Formula & Method & Remark & Result \\
\hline
Cmce BaSiN2(010) on P43212 SiO2(100), fit 2 & r2SCAN+rVV10 & - & minimum distance across the interface d$_{min}$ 1.69 angstrom \\
cubic TiIr$_3$(100) grown on cubic Cu(100), lattice match 2 & r2SCAN+rVV10 & - & work of separation (WoS) 4.09 J/m2; minimum distance across the interface d$_{min}$ 2.41 angstrom; ΔΦ (TiIr$_3$ relative to Cu) 0.569 eV \\
P-6m2 TaN(10-10) on Ia-3 In2O3(110) & r2SCAN+rVV10 & this method failed a lab check: work of separation & work of separation (WoS) 1.40 J/m2 \\
trigonal SrZn$_2$P$_2$(0001)/cubic SrF$_2$(111) interface & r2SCAN+rVV10 with HSE06 band edges & - & valence band discontinuity ΔE$_v$ (positive if higher in SrZn$_2$P$_2$) 5.82 eV; conduction band discontinuity ΔE$_c$ (positive if higher in SrZn$_2$P$_2$) -1.80 eV \\